Computed values

At the r2SCAN+rVV10 level, Cu3GeTe4 (Pmn21) shows a centre of gravity of the occupied Te 5s states with respect to the Fermi energy of -11.54 eV, a tellurium 5p occupation number per atom of 4.5 and a centre of gravity of the occupied Te 5p states with respect to the Fermi energy of -3.12 eV. At the r²SCAN level, the lanthanum cobalt arsenide La2Co12As7 (P-6) shows a centre of gravity of the occupied As 4s states with respect to the Fermi energy of -12.20 eV, an arsenic 4p occupation number per atom of 3.8 and a centre of gravity of the occupied As 4p states with respect to the Fermi energy of -4.69 eV.